Simulation summary

Na2LiNi3O6 [P-1], -1.5% (010) biaxial strain; PET-OMat-S (machine-learned potential); cell volume per atom: 9.6 Å³/atom
Sb10Te3 [R-3m]; PBE; electronic density of states near the Fermi level (within about 0.4 eV): 0.192 states/eV per atom
Hf2ZrNbO8 [Amm2], applied [001]–[010] shear of +1.5%; PET-OMat-S (machine-learned potential); strain energy: 0.226 meV/atom; shear stress σs: 0.395 GPa
ordered Hf0.75Zr0.25O2 [P-4m2], -1.5% (100) biaxial strain; HSE06@PBE; theoretical band gap: 6.27 eV
Ca2YCP [P4/mmm]; PET-OMAD-S (machine-learned potential); VRH shear modulus G: 56.46 GPa; Young's modulus E in the Hill approximation: 130.1 GPa; νH: 0.152; polycrystalline longitudinal sound velocity: 6.505 km/s; transverse acoustic velocity vT in polycrystalline form: 4.167 km/s; elastic-constant Debye temperature TD: 488.9 K
InAlO3 [Cm], -3% (001) biaxial strain; PBEsol; strain energy: 12.28 meV/atom; mean biaxial stress (tension positive): -5.446 GPa
SrTiO2Se [Pmm2]; PET-OMat-S (machine-learned potential) (remark: without LO-TO splitting); maximum zone-center phonon frequency (no LO-TO splitting): 770 1/cm
MnCuGa2 [P4/mmm]; PET-OMat-S (machine-learned potential); VRH shear modulus G: 46.34 GPa; Young's modulus E in the Hill approximation: 122.1 GPa; single-crystal elastic constant C11: 188.6 GPa; single-crystal elastic constant C12: 53.18 GPa; single-crystal elastic constant C13: 93.48 GPa; single-crystal elastic constant C33: 144.4 GPa